## Fe3Pt4Ni2 (space group C2/m), (100) surface, 11.8 Å film
AM05 results
remark: doubtful: it includes the strain energy of another functional's geometry
surface energy: 2.65 J/m2